DFT-LDA predicts that a (11-20)-oriented B₂PSb surface (#160) (3.5 Å film) has an electron affinity of 4.3 eV. DFT (PBEsol) gives a (11-20)-oriented Cd₃Mg₂S₄Te surface (#160) (8.3 Å film) an electron affinity of 4.1 eV. DFT-LDA gives the (010) surface of Cu2ZnSiSSe3 (Cm) (7.7 Å film) an electron affinity of 4.3 eV. HSE06 hybrid DFT gives a slab cut parallel to the (010) plane of GaNaK₂As₂ (about 7 Å thick, with Cs for the outermost K) an electron affinity of 0.8 eV. r2SCAN meta-GGA gives a (110)-oriented CaSr₃S₄ surface (#123) (8.8 Å film) an electron affinity of 1.8 eV. HISS predicts that the (010) surface of Ga5P2AsSb2 (Imm2) (8.1 Å film) has an electron affinity of 3.8 eV. HSE06 hybrid DFT gives the (001) surface of K2TeSe3 (P21/c) (12.5 Å film) an electron affinity of 3.1 eV. r2SCAN meta-GGA gives the (11-20) surface of Mg2CdZnTe4 (R3m) (9.0 Å film) an electron affinity of 3.3 eV. DFT (PBEsol) predicts that a (11-20)-oriented AuAgCs₂Te₂ surface (#187) (7.1 Å film) has an electron affinity of 2.6 eV. r2SCAN+D3(BJ)-ATM+SOC predicts that the (10-10) surface of KSrSb (P63/mmc) (15.0 Å film) has an electron affinity of 3.6 eV. HSE06 hybrid DFT gives a (11-20)-oriented Ga₂BP₃ surface (#156) (7.3 Å film) an electron affinity of 4.2 eV. TASK gives a (110)-oriented Au₅KCs₄ surface (#123) (5.9 Å film) an electron affinity of 0.5 eV. DFT (PBEsol) predicts that the (11-20) surface of RbNaPb2As2 (P3m1) (10.7 Å film) has an electron affinity of 3.1 eV. HSE06 hybrid DFT gives a (101)-oriented tetragonal calcium chloride surface (6.9 Å film) an electron affinity of 2.0 eV. GAM predicts that a (0001)-oriented CoSr₃C₃N₃ surface (#176) (10.7 Å film) has an electron affinity of 2.2 eV. DFT (PBEsol) predicts that a (100)-oriented CuYS₂ surface (#62) (13.3 Å film) has an electron affinity of 3.8 eV. HSE03 gives a (11-20)-oriented CrNaSe₂ surface (#160) (9.3 Å film) an electron affinity of 4.2 eV. HSE06@PBE gives a (010)-oriented SnSiO₄ surface (#65) (12.9 Å film) an electron affinity of 5.2 eV. HISS gives a (110)-oriented ZrMgN₂ surface (#141) (11.0 Å film) an electron affinity of 2.3 eV. DFT-LDA gives a slab cut parallel to the (100) plane of MgCaSb₂ (about 9 Å thick ({100} on the underlying tetragonal axes), with Cd for the outermost Mg) an electron affinity of 4.1 eV. HSE06 hybrid DFT gives the (001) surface of Sc2Se3 (Fddd) (17.1 Å film) an electron affinity of 4.1 eV. HSE06 hybrid DFT predicts that a (11-20)-oriented Bi₂CaLi₂Na₂ surface (#166) (4.9 Å film) has an electron affinity of 2.6 eV. HISS+SOC predicts that a slab cut parallel to the (001) plane of ZrS₂ (zirconium disulfide) (about 13 Å thick, with O for the outermost S) has an electron affinity of 4.4 eV. DFT (PBEsol) gives a (11-20)-oriented LiKS surface (#194) (10.4 Å film) an electron affinity of 1.9 eV. DFT-LDA gives a (001)-oriented IrCs₂OCl₅ surface (#63) (4.3 Å film) an electron affinity of 5.1 eV. r2SCAN+rVV10 gives the (010) surface plane of ScVO₄ (scandium vanadate) (#13) (10.4 Å film) an electron affinity of 5.4 eV. HISS gives the (010) surface of BaV2O6 (C2/m) (3.7 Å film) an electron affinity of 3.7 eV. HSE06 hybrid DFT predicts that a (100)-oriented Ga₄InSb₅ surface (#82) (9.8 Å film) has an electron affinity of 3.8 eV. DFT (PBEsol) gives the (101) surface of Rb4SSe (P4/mmm) (9.0 Å film) an electron affinity of 1.2 eV. HSE06 hybrid DFT predicts that a (110)-oriented Tl₃Na₂Br₅ surface (#12) (8.4 Å film) has an electron affinity of 2.2 eV. r2SCAN meta-GGA gives a (010)-oriented CdPb₂Se₂Te surface (#71) (12.1 Å film) an electron affinity of 3.9 eV. rSCAN predicts that an isolated sheet of Na₂PdCl₆ (sodium hexachloropalladate(IV)) (#148) (4 layers) has an electron affinity of 6.2 eV.